Computed values

MS0 gives the (110) surface of CsCl-type LaAg (Pm-3m) (8.0 Å film) a work function of 2.91 eV.

DFT-LDA predicts that the (11-20) surface of KPtF6 (R-3) (11.2 Å film) has a work function of 8.29 eV.

HSE gives the TaCu2 (11-20) surface (P6/mmm) (8.4-Å-thick slab) a work function of 4.97 eV.

HSE predicts that a (100) thin film of NbNi8 (film thickness ~11 Å, {110}-oriented with respect to the parent cubic axes, Pd in place of the outermost Ni) (remark: doubtful) has a work function of 4.50 eV.

HSE gives the Cs2TlMnCl6 (110) surface (Fm-3m) (14.9-Å-thick slab) a work function of 6.05 eV.

GAM predicts that the NiAu2Sn4 (001) surface (C2/m) (11.5-Å-thick slab) has a work function of 4.28 eV.

GGA-PBEsol predicts that the (110) surface of Pt3Cu2 (P4/m) (8.6 Å film) has a work function of 5.02 eV.

optB88-vdW gives the BaMgAl2Si (100) surface (Imm2) (9.0-Å-thick slab) a work function of 3.33 eV.

OFR2 gives the CoAl3 (100) surface (P42/mnm) (12.4-Å-thick slab) a work function of 4.23 eV.

vdW-DF-cx predicts that a (10-11) thin film of Ta7Cr6 (roughly 8 angstroms thick) has a work function of 4.28 eV.

HSE gives a (101) thin film of Pd2AgCu3 (film thickness ~8 Å, {310}-oriented with respect to the parent cubic axes, Au in place of the outermost Cu) a work function of 4.61 eV.

HSE gives the Ag3Cu2Al3 (11-20) surface (P3m1) (7.1-Å-thick slab) a work function of 4.25 eV.